formula	symmetry	theory	remark	resistivity temperature coefficient α at 300 K [% per K]	77 K resistivity [micro-ohm cm]	300 K resistivity of a 8 nm line along the most conductive of the three axes [micro-ohm cm]	current-weighted average electron MFP ⟨ℓ⟩ at 300 K [nm]	Drude lifetime τ_D at T = 300 K [fs]	electronic contribution to the thermal conductivity at 300 K (Wiedemann–Franz law) [W m⁻¹ K⁻¹]
Y4AsP2S	P2/m	r2SCAN meta-GGA	-	0.38	1.9	48	16	19	45
Sc2MgGa2	P4/mbm	r2SCAN meta-GGA	-	0.37	6.0	37	4.3	9.8	18
antiperovskite La3PbC	-	r2SCAN meta-GGA	-	0.36	17	120	2.8	5.8	7.6
Ni3PdSi4	P21/m	r2SCAN meta-GGA	-	0.38	1.9	19	10	14	52
PdAu2Zn2	R-3m	PBEsol with spin–orbit coupling	-	0.34	1.9	19	15	13	85
Hf2NbC3	P-3m1	r2SCAN meta-GGA	-	0.45	2.7	46	5.7	8.0	28
LaMgPdGe2	I-4m2	r2SCAN meta-GGA	-	0.36	3.6	44	12	16	36
Nb3B4	Immm	r2SCAN meta-GGA	-	0.46	0.66	19	11	15	74
DyPd2Ge2	I4/mmm	r2SCAN meta-GGA	-	0.35	4.2	19	6.1	7.6	35
Pt6CuGa	Fm-3m	PBEsol with spin–orbit coupling	-	0.35	7.6	51	2.9	7.5	19
NbCuSi2	P4/nmm	r2SCAN meta-GGA	-	0.43	2.1	61	18	35	27
Heusler Cu2ZrAl	Fm-3m	r2SCAN meta-GGA	-	0.35	3.1	27	7.5	9.7	44
Sc10Ge3Si3	P-62m	r2SCAN meta-GGA	-	0.38	12	120	4.2	18	8.0
L12 Zr3Al	-	r2SCAN meta-GGA	-	0.36	5.7	55	4.3	9.5	20
CaCu5-type SrCu5	-	r2SCAN meta-GGA	-	0.35	1.8	13	12	14	71
BaCu2Ga	R-3m	r2SCAN meta-GGA	-	0.34	4.8	23	6.4	8.1	33
ZrZn2Ge2	Cmcm	r2SCAN meta-GGA	-	0.36	5.3	46	6.8	10	21
L12 TaIr3	Pm-3m	PBEsol with spin–orbit coupling	-	0.36	1.4	27	15	19	75
Zr3Cu4Si4	Immm	r2SCAN meta-GGA	-	0.37	7.3	51	4.6	8.8	16
BiNiSe	P213	r2SCAN meta-GGA	-	0.36	6.8	80	7.7	16	18
HfZr2C3	P-3m1	PBEsol with spin–orbit coupling	-	0.52	0.87	58	25	32	48
Hf3Cu4Ge2	P-62m	r2SCAN meta-GGA	-	0.36	10	83	5.4	13	12
YRu2Al2B	P4/mmm	r2SCAN meta-GGA	-	0.38	3.8	37	6.7	12	28
TaMoN	P4/nmm	r2SCAN meta-GGA	Its bands change steeply within kT of the Fermi level, as in a semimetal, so the values depend strongly on where the functional puts the bands' edges	0.39	1.7	24	15	13	59
Ir4SiP	P4/mmm	PBEsol with spin–orbit coupling	-	0.37	1.3	17	8.9	10	86
MoNiP	P-62m	r2SCAN meta-GGA	-	0.39	11	120	2.5	7.1	7.7
PtSi (platinum silicide)	Cmcm	r2SCAN meta-GGA	-	0.38	4.4	36	9.3	10	28
B20 nickel monosilicide	P213	r2SCAN meta-GGA	-	0.37	5.3	61	6.8	16	21
C15 HoIr2	-	r2SCAN meta-GGA	-	0.35	15	110	3.6	9.8	9.5
BaIrIn2	Cmcm	PBEsol with spin–orbit coupling	-	0.34	10	44	5.3	10	15
BaPd5	P6/mmm	r2SCAN meta-GGA	-	0.35	5.7	28	5.0	10	27
NbMoNi6	Pmm2	r2SCAN meta-GGA	-	0.38	3.3	22	6.1	17	26